r2SCAN+rVV10 run on Cu(001) on WO3(−101) (monoclinic tungsten trioxide structure) finished: spacing = 1.48 Å